We ran DFT-PBEsol on Sr2FeCuO4 (space group C2/m) (at p = 4.5 GPa) and found that its magnetization M is 0.0 μB/atom.
When FeIr6Cu (space group P4/mmm) (-2.4% uniaxial strain along [110]) is calculated with SOGGA, the magnetization M is 0.0 μB/atom.